| Formula | System | Method | Remark | Result |
|---|---|---|---|---|
| (CH₃)₂NNH₂ adsorbed on Ru(0001) with a precoverage of 9.8 CO nm⁻² | 1.02 nm² cell | rev-vdW-DF2 | the layer rearranges into a higher form than its reference, and a lower one may exist | nearest-neighbour N_ads–Ru_surf distance 2.17 Å; longest C-N bond length in the adsorbate 1.49 Å; N–N bond length in the adsorbate 1.48 Å |
| NH₂ adsorbed on the clean RuO₂(110) surface | coverage 0.85 per nm², intact | rev-vdW-DF2 | - | shortest interfacial N-Ru bond, adsorbate N to substrate Ru 1.90 Å |